Q: What does HSE06-D3(BJ)//r2SCAN+rVV10 give for the reaction O-H* + SiMe3(NMe2) → O-SiMe3* + HNMe2 (first ligand exchange) on amorphous SiO2 with 4.1 OH per nm² (1.45 nm² cell) (remark: r2SCAN+rVV10 missed its lab check on barriers; a barrierless path may exist; a higher saddle may lie on the way; one patch of a glass that a learned potential made; the saddle covers only a later part of the step)?
A: The activation energy from the start of the reaction path is 0.79 eV, the relative energy of the transition state (zero = separated reactants) is -0.64 eV, the backward barrier from the adsorbed products is 0.92 eV and the overall barrier height, largest energy difference between any state and a later, higher one, counting desorption is 0.79 eV.

Task: estimate the optB88-vdW//r2SCAN+rVV10 result for the reaction Si-H* + MoCp2H2 → Si-MoH(C5H5)2* + H2 (MoCp2H2 = bis(cyclopentadienyl)dihydridomolybdenum) on H-terminated Si(100)-(2×1), one H per surface dimer atom (1.18 nm² of surface per supercell) (remark: r2SCAN+rVV10 missed its lab check on barriers).
Answer: surface reaction barrier starting from the adsorbed state 1.77 eV and ΔETS (vs. separated reactants) 1.12 eV

Task: estimate the RPBE//r2SCAN+rVV10 result for the reaction Cl* + H* → HCl(g) (recombinative desorption) at the two atoms of one dimer (Si-Cl and Si-H) on H-terminated Si(001)-(2×1) apart from the reaction site, with one Ge atom in the nearest equivalent top-layer site not bonded to the reaction site (slab model with a 2.36 nm² lateral cell) (remark: r2SCAN+rVV10 missed its lab check on barriers; a lower path may exist; no saddle was found).
Answer: energy barrier 2.50 eV